Q: What does r2SCAN give for InMo(BO3)2 (C2/c)?
A: The E(lowest non-FM order) − E(FM) is -15 meV per magnetic atom.

Q: What does r2SCAN give for Fe3CuAl4 (I4/mmm)?
A: The E(lowest non-FM order) − E(FM) is -162 meV per magnetic atom.

Task: estimate the r2SCAN+U+rVV10 result for MoBr3 (Fddd).
Answer: E(lowest non-FM order) − E(FM) -2 meV per magnetic atom

Q: What does HSE06 give for Fe2GeO5 (Pmc21)?
A: The E(lowest non-FM order) − E(FM) is -271 meV per magnetic atom.